Computed values

r²SCAN gives the (010) surface of Al3InN4 in Cm (4.8 Å film) a specific surface energy of 2.13 J/m².
PBEsol gives the orthorhombic Ni3CoB2 (1 1 0) surface in Fmm2 (7.3 Å film) an average DOS within approximately ±0.2 eV of the Fermi level of 0.943 states/eV per atom, a spin polarization near the Fermi level of -33.31 % and a maximum spin magnetic moment on a single atom of 1.097 μ_B.